DFT results

Al6Te3SeS2, sheet / MACE-MPA-0 (machine-learned potential) / mean in-plane stiffness (2D Young's modulus) 49.27 N/m
AlBN$_2$, two-dimensional crystal / LDA / mean in-plane stiffness (2D Young's modulus) 151.1 N/m
W$_3$Te$_2$Se$_4$, two-dimensional crystal / PBEsol / mean in-plane stiffness (2D Young's modulus) 113.3 N/m
BN, two-dimensional crystal / PBEsol / mean in-plane stiffness (2D Young's modulus) 276.6 N/m
AlSe, two-dimensional crystal / PBE / mean in-plane stiffness (2D Young's modulus) 67.99 N/m